Relaxed structures from a DFT study of interstitial Li at the threading edge (a-type) dislocation in AlN (P63mc)

They can include metastable forms and reference structures, such as a clean host or a free molecule. Learned potentials proposed many of the starting structures, and made any amorphous part.

The defect in the dipole's cell (Al340LiN340, charge +3, net moment 2 μB), relaxed in r2SCAN:
681
Lattice="26.4386 0 -0.0002 1.6211 26.9622 -0.0001 0 0 9.9566" pbc="T T T"
Al 8.985 9.055 0.024
Al 22.184 16.195 0.003
Al 25.107 16.357 0.004
Al 26.383 19.279 0.026
Al 2.906 19.489 0
Al 27.524 22.085 0.005
Al 22.129 24.426 0.008
Al 25.606 24.639 0.009
Al 23.55 18.815 0.102
Al 24.485 22.017 0.104
N 8.986 9.056 1.847
N 20.804 18.99 1.843
N 22.187 0.142 1.905
N 18.913 0.165 1.905
N 25.514 0.285 1.899
N 2.391 0.445 1.897
N 15.586 0.358 1.899
N 5.701 0.608 1.897
N 12.266 0.565 1.897
N 8.982 0.67 1.898
N 20.565 2.808 1.896
N 23.803 2.827 1.897
N 0.65 2.949 1.895
N 17.323 2.884 1.898
N 3.964 3.115 1.897
N 14.02 3.065 1.898
N 7.32 3.312 1.9
N 10.666 3.292 1.9
N 19.006 5.506 1.891
N 22.184 5.473 1.89
N 25.376 5.521 1.892
N 15.802 5.619 1.897
N 2.171 5.653 1.897
N 12.518 5.836 1.909
N 5.47 5.866 1.909
N 8.98 6.25 1.935
N 20.657 8.179 1.88
N 23.725 8.181 1.881
N 17.608 8.267 1.879
N 26.785 8.275 1.88
N 14.612 8.443 1.874
N 3.355 8.46 1.874
N 6.231 8.748 1.851
N 11.737 8.725 1.852
N 19.209 10.941 1.872
N 22.193 10.879 1.874
N 25.18 10.939 1.875
N 1.693 11.114 1.875
N 16.265 11.115 1.873
N 4.598 11.364 1.87
N 13.365 11.355 1.869
N 7.491 11.616 1.857
N 10.48 11.611 1.857
N 20.717 13.604 1.867
N 23.67 13.599 1.872
N 17.796 13.783 1.87
N 26.597 13.77 1.876
N 3.064 14.013 1.876
N 14.894 14.021 1.871
N 5.99 14.228 1.869
N 11.974 14.229 1.866
N 8.984 14.301 1.866
N 22.19 16.243 1.866
N 19.296 16.421 1.865
N 25.094 16.403 1.879
N 1.543 16.672 1.884
N 16.411 16.695 1.873
N 4.483 16.869 1.876
N 13.475 16.882 1.87
N 7.475 16.975 1.872
N 10.487 16.978 1.87
N 23.562 18.997 1.872
N 26.394 19.318 1.898
N 17.99 19.359 1.876
N 2.906 19.506 1.885
N 15.036 19.538 1.873
N 5.925 19.628 1.879
N 12.025 19.644 1.874
N 8.977 19.675 1.876
N 19.927 21.927 1.867
N 24.429 21.934 1.899
N 16.801 22.142 1.876
N 27.531 22.078 1.897
N 4.241 22.226 1.891
N 7.397 22.318 1.886
N 10.544 22.334 1.883
N 13.681 22.271 1.882
N 22.161 24.367 1.928
N 18.747 24.62 1.905
N 25.59 24.596 1.912
N 2.462 24.75 1.9
N 15.437 24.831 1.893
N 5.733 24.898 1.894
N 8.97 24.978 1.892
N 12.193 24.956 1.891
Al 26.043 21.091 2.446
Al 18.932 1.99 2.475
Al 22.182 1.967 2.476
Al 25.473 2.083 2.476
Al 2.34 2.235 2.477
Al 15.637 2.158 2.477
Al 5.669 2.405 2.478
Al 12.31 2.364 2.478
Al 8.988 2.477 2.478
Al 20.587 4.614 2.476
Al 23.787 4.632 2.476
Al 0.58 4.74 2.479
Al 17.384 4.687 2.477
Al 3.852 4.896 2.485
Al 14.129 4.853 2.485
Al 7.212 5.091 2.507
Al 10.789 5.067 2.513
Al 19.104 7.304 2.477
Al 22.19 7.271 2.476
Al 25.283 7.318 2.478
Al 1.917 7.441 2.481
Al 16.048 7.415 2.479
Al 4.915 7.626 2.486
Al 13.056 7.602 2.485
Al 7.728 7.916 2.509
Al 10.232 7.902 2.509
Al 20.682 9.968 2.476
Al 23.702 9.969 2.477
Al 17.685 10.062 2.476
Al 26.708 10.066 2.478
Al 14.736 10.245 2.475
Al 3.227 10.256 2.478
Al 6.127 10.527 2.479
Al 11.839 10.512 2.478
Al 8.984 10.766 2.487
Al 19.208 12.72 2.474
Al 22.191 12.652 2.477
Al 25.179 12.715 2.479
Al 1.683 12.903 2.477
Al 16.275 12.909 2.472
Al 13.371 13.149 2.472
Al 4.593 13.151 2.476
Al 7.505 13.368 2.479
Al 10.463 13.366 2.477
Al 20.695 15.359 2.477
Al 23.681 15.353 2.482
Al 26.616 15.546 2.481
Al 17.774 15.563 2.472
Al 3.078 15.801 2.479
Al 14.882 15.814 2.471
Al 6.009 15.999 2.477
Al 11.955 16.004 2.473
Al 8.983 16.071 2.475
Al 22.199 17.973 2.485
Al 19.287 18.171 2.476
Al 25.061 18.171 2.48
Al 1.501 18.457 2.487
Al 16.443 18.488 2.471
Al 4.457 18.649 2.478
Al 13.497 18.666 2.471
Al 7.467 18.753 2.474
Al 10.493 18.758 2.472
Al 18.231 21.141 2.467
Al 2.726 21.281 2.475
Al 15.19 21.319 2.467
Al 5.851 21.409 2.473
Al 12.091 21.427 2.469
Al 8.976 21.458 2.471
Al 20.346 23.692 2.478
Al 23.964 23.655 2.463
Al 17.018 23.921 2.469
Al 27.309 23.862 2.472
Al 4.144 24.011 2.474
Al 7.373 24.105 2.472
Al 10.574 24.122 2.471
Al 13.777 24.058 2.469
Al 22.164 26.243 2.476
Al 18.82 26.421 2.476
Al 25.51 26.391 2.475
Al 2.397 26.541 2.476
Al 15.499 26.624 2.473
Al 5.702 26.69 2.474
Al 8.973 26.774 2.473
Al 12.222 26.752 2.473
Al 20.922 20.618 2.568
Li 23.432 20.631 2.739
N 8.984 10.726 4.335
N 22.199 17.93 4.347
N 21.451 20.729 4.295
N 18.931 2.003 4.388
N 22.185 1.978 4.388
N 25.472 2.101 4.385
N 15.634 2.181 4.388
N 2.34 2.261 4.386
N 5.675 2.436 4.391
N 12.303 2.393 4.392
N 8.989 2.503 4.392
N 20.589 4.622 4.38
N 23.788 4.643 4.38
N 17.385 4.699 4.382
N 0.578 4.757 4.381
N 3.853 4.921 4.388
N 14.126 4.876 4.389
N 7.239 5.132 4.398
N 10.753 5.113 4.399
N 19.11 7.301 4.369
N 22.191 7.271 4.37
N 25.278 7.318 4.37
N 1.902 7.435 4.368
N 16.063 7.405 4.368
N 4.882 7.604 4.362
N 13.086 7.58 4.363
N 7.697 7.838 4.354
N 10.264 7.824 4.355
N 17.681 10.048 4.364
N 20.681 9.961 4.364
N 23.704 9.963 4.365
N 26.713 10.055 4.366
N 3.233 10.235 4.365
N 14.731 10.222 4.364
N 6.13 10.493 4.355
N 11.835 10.477 4.356
N 22.192 12.646 4.362
N 19.198 12.709 4.36
N 25.19 12.704 4.364
N 1.698 12.886 4.366
N 16.263 12.892 4.361
N 4.607 13.128 4.361
N 13.357 13.123 4.359
N 7.512 13.342 4.351
N 10.454 13.339 4.351
N 20.69 15.349 4.356
N 23.692 15.34 4.363
N 26.63 15.532 4.367
N 17.776 15.56 4.359
N 3.087 15.785 4.367
N 14.875 15.795 4.361
N 6.016 15.983 4.36
N 11.948 15.986 4.357
N 8.983 16.056 4.357
N 19.354 18.205 4.352
N 25.072 18.15 4.36
N 1.485 18.448 4.377
N 16.471 18.474 4.362
N 4.449 18.641 4.37
N 7.464 18.747 4.366
N 13.506 18.655 4.363
N 10.494 18.751 4.363
N 18.384 21.128 4.378
N 25.952 21.062 4.378
N 2.687 21.281 4.386
N 15.238 21.317 4.375
N 5.837 21.414 4.378
N 12.106 21.43 4.373
N 8.975 21.463 4.373
N 20.386 23.694 4.4
N 23.941 23.662 4.393
N 17.044 23.922 4.385
N 27.281 23.86 4.397
N 4.13 24.025 4.387
N 7.369 24.121 4.381
N 10.577 24.136 4.379
N 13.789 24.069 4.38
N 22.168 26.25 4.4
N 18.827 26.438 4.392
N 25.504 26.405 4.392
N 2.389 26.559 4.388
N 15.503 26.644 4.387
N 5.7 26.714 4.387
N 8.974 26.796 4.385
N 12.223 26.773 4.385
Al 12.534 5.843 4.939
Al 5.452 5.874 4.938
Al 8.979 6.287 4.855
Al 8.985 9.003 4.938
Al 18.901 0.202 4.963
Al 22.185 0.183 4.965
Al 25.522 0.322 4.966
Al 15.579 0.387 4.964
Al 2.397 0.476 4.965
Al 5.705 0.63 4.963
Al 12.263 0.585 4.962
Al 8.982 0.685 4.961
Al 20.564 2.833 4.963
Al 17.32 2.909 4.962
Al 23.806 2.857 4.962
Al 0.651 2.978 4.962
Al 3.964 3.14 4.961
Al 14.019 3.088 4.961
Al 7.321 3.331 4.955
Al 10.665 3.312 4.955
Al 19.012 5.517 4.96
Al 22.185 5.487 4.961
Al 25.371 5.537 4.959
Al 15.815 5.63 4.956
Al 2.157 5.666 4.956
Al 20.659 8.177 4.962
Al 23.722 8.179 4.963
Al 17.617 8.261 4.962
Al 26.776 8.27 4.963
Al 3.336 8.448 4.965
Al 14.632 8.43 4.963
Al 6.215 8.72 4.955
Al 11.753 8.699 4.955
Al 19.203 10.927 4.964
Al 22.192 10.866 4.966
Al 25.185 10.923 4.967
Al 1.7 11.095 4.966
Al 16.259 11.098 4.962
Al 4.606 11.344 4.963
Al 13.359 11.336 4.961
Al 7.5 11.591 4.965
Al 10.471 11.586 4.964
Al 20.706 13.581 4.969
Al 23.677 13.571 4.973
Al 26.615 13.742 4.97
Al 17.782 13.766 4.962
Al 3.085 13.989 4.966
Al 14.877 13.998 4.96
Al 6.007 14.208 4.964
Al 11.96 14.209 4.961
Al 8.985 14.287 4.961
Al 22.186 16.191 4.98
Al 19.294 16.416 4.967
Al 25.113 16.351 4.98
Al 1.566 16.643 4.974
Al 16.397 16.669 4.962
Al 4.5 16.849 4.969
Al 13.463 16.863 4.962
Al 7.482 16.963 4.964
Al 10.484 16.966 4.962
Al 20.881 19.038 4.965
Al 18.013 19.33 4.965
Al 26.387 19.278 4.992
Al 2.909 19.487 4.979
Al 15.046 19.52 4.965
Al 5.929 19.621 4.969
Al 12.028 19.635 4.963
Al 8.98 19.671 4.964
Al 20.092 21.904 4.963
Al 24.525 22.048 5.043
Al 16.856 22.132 4.965
Al 27.526 22.083 4.981
Al 4.241 22.235 4.972
Al 7.4 22.325 4.966
Al 10.55 22.339 4.963
Al 13.696 22.272 4.963
Al 22.139 24.43 4.966
Al 18.744 24.643 4.967
Al 25.604 24.642 4.962
Al 2.471 24.777 4.972
Al 15.438 24.846 4.964
Al 5.739 24.919 4.967
Al 8.974 24.992 4.963
Al 12.194 24.968 4.962
Al 23.572 18.766 5.115
N 6.221 8.75 6.835
N 11.746 8.727 6.837
N 8.986 9.06 6.795
N 4.596 11.365 6.849
N 13.367 11.357 6.848
N 7.49 11.616 6.838
N 10.48 11.611 6.838
N 20.722 13.616 6.847
N 17.8 13.79 6.849
N 14.895 14.022 6.85
N 5.99 14.228 6.847
N 11.975 14.229 6.844
N 8.984 14.302 6.843
N 22.202 16.272 6.843
N 19.307 16.439 6.846
N 13.477 16.882 6.849
N 7.475 16.975 6.85
N 10.488 16.979 6.848
N 20.834 19.038 6.825
N 18.002 19.355 6.85
N 22.186 0.135 6.884
N 18.912 0.164 6.883
N 25.504 0.265 6.877
N 2.388 0.44 6.875
N 15.589 0.353 6.878
N 5.7 0.606 6.876
N 12.268 0.562 6.876
N 8.982 0.668 6.877
N 20.565 2.805 6.874
N 23.803 2.824 6.875
N 0.646 2.942 6.874
N 17.323 2.883 6.876
N 3.964 3.113 6.876
N 14.02 3.063 6.878
N 7.321 3.309 6.88
N 10.666 3.288 6.881
N 19.007 5.505 6.869
N 22.185 5.472 6.868
N 25.375 5.52 6.87
N 15.802 5.619 6.875
N 2.17 5.651 6.875
N 12.515 5.837 6.883
N 5.473 5.867 6.883
N 8.975 6.259 6.898
N 20.658 8.18 6.859
N 23.724 8.181 6.86
N 17.611 8.268 6.86
N 26.783 8.275 6.861
N 14.617 8.443 6.86
N 3.35 8.46 6.86
N 19.211 10.946 6.852
N 22.193 10.883 6.853
N 25.179 10.942 6.854
N 1.691 11.117 6.855
N 16.267 11.117 6.852
N 23.67 13.608 6.85
N 26.592 13.78 6.855
N 3.063 14.014 6.854
N 25.084 16.435 6.858
N 1.544 16.671 6.861
N 16.414 16.696 6.851
N 4.482 16.869 6.855
N 23.568 19.101 6.867
N 26.4 19.313 6.867
N 2.906 19.503 6.863
N 15.044 19.536 6.851
N 5.925 19.628 6.857
N 12.028 19.643 6.852
N 8.978 19.675 6.854
N 20.057 21.892 6.865
N 24.459 21.961 6.871
N 16.849 22.126 6.861
N 27.503 22.06 6.877
N 4.235 22.224 6.869
N 7.396 22.317 6.864
N 10.548 22.333 6.862
N 13.695 22.267 6.861
N 22.162 24.37 6.9
N 25.561 24.538 6.878
N 18.758 24.606 6.881
N 2.454 24.739 6.878
N 15.445 24.823 6.872
N 5.731 24.896 6.872
N 8.971 24.977 6.87
N 12.196 24.953 6.87
Al 7.738 7.902 7.409
Al 10.222 7.889 7.41
Al 6.127 10.525 7.449
Al 11.839 10.511 7.447
Al 8.984 10.756 7.449
Al 16.278 12.913 7.45
Al 13.372 13.149 7.449
Al 17.783 15.573 7.45
Al 14.885 15.815 7.449
Al 16.456 18.489 7.45
Al 13.502 18.666 7.449
Al 10.495 18.758 7.45
Al 18.314 21.122 7.443
Al 15.214 21.316 7.443
Al 12.098 21.426 7.446
Al 8.977 21.458 7.449
Al 17.028 23.911 7.448
Al 10.576 24.121 7.449
Al 13.782 24.055 7.448
Al 18.931 1.989 7.454
Al 22.183 1.965 7.455
Al 25.469 2.074 7.455
Al 2.339 2.232 7.455
Al 15.637 2.156 7.454
Al 5.669 2.403 7.454
Al 12.311 2.361 7.454
Al 8.989 2.475 7.455
Al 20.587 4.612 7.454
Al 23.787 4.63 7.454
Al 0.579 4.737 7.455
Al 17.383 4.687 7.454
Al 3.853 4.896 7.457
Al 14.128 4.853 7.457
Al 7.212 5.09 7.473
Al 10.792 5.064 7.478
Al 19.105 7.304 7.456
Al 22.19 7.27 7.455
Al 25.282 7.317 7.457
Al 1.915 7.439 7.458
Al 16.049 7.414 7.456
Al 4.917 7.624 7.451
Al 13.053 7.601 7.451
Al 20.683 9.97 7.454
Al 23.702 9.97 7.456
Al 17.687 10.064 7.454
Al 26.706 10.068 7.457
Al 14.738 10.246 7.452
Al 3.226 10.257 7.455
Al 19.211 12.727 7.452
Al 22.192 12.657 7.456
Al 25.177 12.719 7.458
Al 1.68 12.908 7.455
Al 4.592 13.151 7.453
Al 7.505 13.368 7.453
Al 10.463 13.366 7.452
Al 20.704 15.375 7.456
Al 23.681 15.364 7.463
Al 26.609 15.559 7.46
Al 3.077 15.8 7.457
Al 6.009 15.999 7.455
Al 11.957 16.004 7.451
Al 8.984 16.071 7.452
Al 22.21 18.007 7.471
Al 19.318 18.201 7.453
Al 25.055 18.209 7.479
Al 1.504 18.451 7.466
Al 4.458 18.648 7.457
Al 7.467 18.753 7.452
Al 26.034 21.042 7.478
Al 2.72 21.275 7.454
Al 5.85 21.408 7.452
Al 20.359 23.683 7.461
Al 23.899 23.681 7.494
Al 27.308 23.843 7.458
Al 4.143 24.008 7.454
Al 7.373 24.104 7.451
Al 22.158 26.249 7.457
Al 18.822 26.414 7.453
Al 25.498 26.376 7.456
Al 2.395 26.532 7.455
Al 15.502 26.619 7.451
Al 5.701 26.688 7.452
Al 12.223 26.75 7.451
Al 8.973 26.772 7.451
Al 21.221 20.652 7.563
N 19.104 7.301 9.348
N 22.191 7.271 9.349
N 25.284 7.318 9.349
N 1.923 7.435 9.346
N 16.041 7.405 9.346
N 4.943 7.603 9.337
N 13.027 7.579 9.338
N 7.765 7.822 9.297
N 10.196 7.809 9.299
N 17.676 10.047 9.341
N 20.68 9.961 9.342
N 23.706 9.963 9.343
N 26.717 10.055 9.343
N 3.243 10.235 9.342
N 14.721 10.221 9.341
N 6.141 10.499 9.331
N 11.823 10.483 9.332
N 8.983 10.732 9.311
N 22.192 12.645 9.34
N 19.197 12.708 9.337
N 25.19 12.704 9.342
N 1.7 12.886 9.343
N 16.26 12.889 9.339
N 4.609 13.129 9.339
N 13.353 13.123 9.337
N 10.453 13.347 9.327
N 7.513 13.35 9.327
N 20.69 15.349 9.333
N 23.69 15.342 9.341
N 26.625 15.535 9.344
N 17.773 15.557 9.336
N 3.085 15.785 9.346
N 14.873 15.794 9.339
N 6.015 15.986 9.338
N 11.947 15.988 9.335
N 8.982 16.06 9.334
N 22.189 17.931 9.32
N 19.341 18.199 9.329
N 25.063 18.157 9.347
N 16.465 18.474 9.342
N 4.447 18.642 9.349
N 7.463 18.749 9.344
N 13.504 18.656 9.341
N 10.493 18.752 9.341
N 15.23 21.318 9.349
N 12.103 21.43 9.35
N 18.931 2.003 9.366
N 22.185 1.976 9.366
N 25.471 2.1 9.361
N 15.633 2.183 9.365
N 2.34 2.263 9.363
N 5.675 2.439 9.368
N 12.302 2.397 9.369
N 8.989 2.505 9.37
N 20.589 4.622 9.358
N 23.788 4.643 9.358
N 17.383 4.701 9.36
N 0.579 4.758 9.358
N 3.857 4.926 9.364
N 14.121 4.88 9.365
N 7.246 5.139 9.375
N 10.742 5.121 9.375
N 1.481 18.449 9.356
N 21.419 20.725 9.365
N 18.361 21.128 9.351
N 25.958 21.065 9.381
N 2.687 21.283 9.362
N 5.836 21.415 9.355
N 8.974 21.464 9.351
N 20.378 23.694 9.382
N 23.93 23.657 9.394
N 17.041 23.926 9.364
N 27.282 23.862 9.374
N 4.13 24.026 9.365
N 7.368 24.122 9.359
N 10.577 24.137 9.357
N 13.788 24.07 9.359
N 22.166 26.246 9.379
N 18.825 26.439 9.368
N 25.502 26.397 9.363
N 2.389 26.559 9.365
N 15.501 26.647 9.364
N 5.7 26.715 9.365
N 8.973 26.797 9.363
N 12.223 26.774 9.363
Al 18.9 0.202 9.944
Al 22.185 0.18 9.946
Al 25.523 0.322 9.945
Al 15.578 0.389 9.942
Al 2.397 0.477 9.944
Al 5.705 0.631 9.941
Al 12.262 0.587 9.94
Al 8.982 0.685 9.94
Al 20.564 2.833 9.942
Al 17.319 2.91 9.94
Al 23.806 2.857 9.941
Al 0.651 2.979 9.94
Al 3.963 3.141 9.939
Al 14.019 3.089 9.939
Al 7.321 3.328 9.935
Al 10.663 3.309 9.935
Al 19.011 5.517 9.939
Al 22.185 5.487 9.939
Al 25.372 5.537 9.938
Al 15.813 5.628 9.937
Al 2.159 5.664 9.937
Al 12.533 5.829 9.929
Al 5.452 5.857 9.929
Al 8.983 6.23 9.861
Al 20.656 8.176 9.94
Al 23.725 8.179 9.941
Al 17.608 8.261 9.94
Al 26.786 8.27 9.941
Al 14.611 8.433 9.941
Al 3.357 8.451 9.942
Al 11.732 8.731 9.946
Al 6.238 8.751 9.946
Al 19.201 10.926 9.942
Al 22.192 10.865 9.944
Al 25.187 10.922 9.945
Al 1.705 11.094 9.943
Al 16.254 11.096 9.94
Al 4.609 11.348 9.942
Al 13.355 11.339 9.94
Al 7.5 11.607 9.943
Al 10.47 11.603 9.942
Al 20.706 13.58 9.946
Al 26.615 13.743 9.947
Al 17.78 13.764 9.94
Al 3.085 13.989 9.944
Al 14.875 13.997 9.938
Al 6.006 14.212 9.942
Al 11.96 14.213 9.939
Al 8.984 14.294 9.94
Al 19.29 16.413 9.94
Al 16.395 16.669 9.939
Al 4.498 16.851 9.947
Al 13.463 16.864 9.94
Al 7.481 16.965 9.942
Al 10.483 16.969 9.94
Al 20.862 19.034 9.939
Al 18.006 19.333 9.939
Al 15.042 19.522 9.941
Al 5.928 19.622 9.947
Al 12.026 19.636 9.941
Al 8.979 19.672 9.942
Al 20.054 21.896 9.924
Al 16.843 22.133 9.931
Al 4.241 22.235 9.95
Al 7.399 22.326 9.944
Al 10.548 22.339 9.941
Al 13.692 22.273 9.939
Al 18.74 24.646 9.947
Al 15.436 24.849 9.942
Al 5.739 24.92 9.945
Al 8.974 24.993 9.942
Al 12.193 24.97 9.94
Al 23.677 13.571 9.951
Al 1.563 16.643 9.953
Al 2.472 24.779 9.952
